TlPbBiMg3In2O12 (R3, rhombohedral), carriers: electrons
functional: HSE06 with spin-orbit coupling where it matters, at 300 K
electron density-of-states effective mass (HSE06): 0.28 m0

Mg3Zn2In5N5S5 (Pmc21, orthorhombic), carriers: electrons
functional: HSE06 with spin-orbit coupling where it matters, at 300 K
electron density-of-states effective mass (HSE06): 0.23 m0

HgGa2O4 (Fd-3m, cubic)
functional: HSE06 with spin-orbit coupling where it matters, at 300 K
electron density-of-states effective mass (HSE06): 0.21 m0

Hg7CdGa16O32 (P-43m, cubic), carriers: electrons
functional: HSE06 with spin-orbit coupling where it matters, at 300 K
electron density-of-states effective mass (HSE06): 0.22 m0